Calculated properties

formula, symmetry, case, method, result
Rb₂Li₂SnO₄, #2, "gap: G0W0, wavelength: 589, thickness: 500", "an independent-particle absorption spectrum (r2SCAN, shifted to G0W0's gap)", computed optical absorption edge minus bandgap 0.12 eV; refractive index at 589 nm 1.67; Δn(589 nm) 0.058
Cs3NiS3, P63/m, -, DFT-r2SCAN, maximum magnetic moment on an individual atom 1.48 μ_B; magnetisation μ0M 0.00 T; E(lowest non-FM order) − E(FM) -3 meV per magnetic atom
Be4SiN4, P-43m, -, DFT-r2SCAN, computed minimum direct band gap 3.81 eV
ZnTh2HfP2N8, C2, -, DFT-PBEsol, formation enthalpy -1.17 eV atom⁻¹